First-principles data

- tetrataenite (FeNi), (110) slab, film 3.5 angstroms in thickness: AM05 vacuum work function 4.3 eV